With r2SCAN+rVV10, we obtain for a surface Ga atom (bonded to 4 O; 1.7 Å below the adsorbate-free surface's top heavy atom; one of 2 alike) beside the adsorbed product of the step O-H* + O-Mg(C5H5)* → (O)2Mg* + CpH (earlier: MgCp2 binds at O-H and loses Cp as CpH) on amorphous InGaZnO4 surface with OH at an areal density of 6.9 nm⁻² (adsorbed at an areal density of 0.86/nm²) (remark: one small patch, and a learned potential made the glass; the surface is metastable, as it has a lower form; the product may have lower forms) a min. Ga-O bond distance of 1.79 angstrom and a maximum bond distance r_max(Ga–O) of 2.13 angstrom.